Ti2WB6 (space group P6/mmm) | r2SCAN meta-GGA | EFG tensor eigenvalue Vzz for B 0.20 ×10²¹ V/m² | (Vxx − Vyy)/Vzz at the B site 0.60 | absolute value of eQV_zz/h at the boron nucleus 0.193 MHz | highest ν_NQR(B) 0.102 MHz
LuNi2Be3 (space group P6/mmm) | r2SCAN meta-GGA | EFG tensor eigenvalue Vzz for Lu 35.0 ×10²¹ V/m² | (Vxx − Vyy)/Vzz at the Lu site 0.00 | absolute value of eQV_zz/h at the lutetium nucleus 2957 MHz | highest ν_NQR(Lu) 634 MHz | EFG tensor eigenvalue Vzz for Ni 4.55 ×10²¹ V/m² | (Vxx − Vyy)/Vzz at the Ni site 0.00
LiCa2Pd3 (space group R-3m) | r2SCAN meta-GGA | EFG tensor eigenvalue Vzz for Li -0.21 ×10²¹ V/m² | (Vxx − Vyy)/Vzz at the Li site 0.00 | absolute value of eQV_zz/h at the lithium nucleus 0.203 MHz | highest ν_NQR(Li) 0.101 MHz | EFG tensor eigenvalue Vzz for Ca -0.46 ×10²¹ V/m² | (Vxx − Vyy)/Vzz at the Ca site 0.00
BaMnSi2S6 (space group C2/c) | r2SCAN meta-GGA | EFG tensor eigenvalue Vzz for Ba 9.25 ×10²¹ V/m² | (Vxx − Vyy)/Vzz at the Ba site 0.29 | absolute value of eQV_zz/h at the barium nucleus 52.8 MHz | highest ν_NQR(Ba) 26.8 MHz | EFG tensor eigenvalue Vzz for Mn -2.55 ×10²¹ V/m² | (Vxx − Vyy)/Vzz at the Mn site 0.12
Gd3Ni6Al2 (space group Im-3m) | r2SCAN meta-GGA | EFG tensor eigenvalue Vzz for Gd 16.2 ×10²¹ V/m² | (Vxx − Vyy)/Vzz at the Gd site 0.00 | absolute value of eQV_zz/h at the gadolinium nucleus 497 MHz | highest ν_NQR(Gd) 248 MHz | EFG tensor eigenvalue Vzz for Ni -2.70 ×10²¹ V/m² | (Vxx − Vyy)/Vzz at the Ni site 0.39
Ba2Au3AlSn4 (space group P-4m2) | r2SCAN meta-GGA | EFG tensor eigenvalue Vzz for Ba 4.68 ×10²¹ V/m² | (Vxx − Vyy)/Vzz at the Ba site 0.53 | absolute value of eQV_zz/h at the barium nucleus 26.7 MHz | highest ν_NQR(Ba) 14.0 MHz | EFG tensor eigenvalue Vzz for Al -1.88 ×10²¹ V/m² | (Vxx − Vyy)/Vzz at the Al site 0.00
LaAl3(BO3)4 (space group R32) | r2SCAN meta-GGA | EFG tensor eigenvalue Vzz for La -8.35 ×10²¹ V/m² | (Vxx − Vyy)/Vzz at the La site 0.00 | absolute value of eQV_zz/h at the lanthanum nucleus 41.6 MHz | highest ν_NQR(La) 8.91 MHz | EFG tensor eigenvalue Vzz for Al 0.44 ×10²¹ V/m² | (Vxx − Vyy)/Vzz at the Al site 0.21
BiNiNpO6 (space group P-31c) | r²SCAN+U | EFG tensor eigenvalue Vzz for Bi -6.05 ×10²¹ V/m² | (Vxx − Vyy)/Vzz at the Bi site 0.00 | absolute value of eQV_zz/h at the bismuth nucleus 61.7 MHz | highest ν_NQR(Bi) 10.3 MHz | EFG tensor eigenvalue Vzz for Ni -1.00 ×10²¹ V/m² | (Vxx − Vyy)/Vzz at the Ni site 0.00
CrRh3Ir12 (space group P4/mmm) | r2SCAN meta-GGA | EFG tensor eigenvalue Vzz for Cr -0.97 ×10²¹ V/m² | (Vxx − Vyy)/Vzz at the Cr site 0.00 | absolute value of eQV_zz/h at the chromium nucleus 3.52 MHz | highest ν_NQR(Cr) 1.76 MHz
LaIrAsO (space group P4/nmm) | r2SCAN meta-GGA | EFG tensor eigenvalue Vzz for La 3.88 ×10²¹ V/m² | (Vxx − Vyy)/Vzz at the La site 0.00 | absolute value of eQV_zz/h at the lanthanum nucleus 19.3 MHz | highest ν_NQR(La) 4.14 MHz | EFG tensor eigenvalue Vzz for As -7.35 ×10²¹ V/m² | (Vxx − Vyy)/Vzz at the As site 0.00
CrSb(PO4)2 (space group P2_1/m) | r²SCAN+U | EFG tensor eigenvalue Vzz for Cr -2.80 ×10²¹ V/m² | (Vxx − Vyy)/Vzz at the Cr site 0.56 | absolute value of eQV_zz/h at the chromium nucleus 10.2 MHz | highest ν_NQR(Cr) 5.34 MHz | EFG tensor eigenvalue Vzz for Sb -27.3 ×10²¹ V/m² | (Vxx − Vyy)/Vzz at the Sb site 0.29
AgTe3 (space group I4/mmm) | r²SCAN+rVV10 | EFG tensor eigenvalue Vzz for Ag 2.43 ×10²¹ V/m² | (Vxx − Vyy)/Vzz at the Ag site 0.00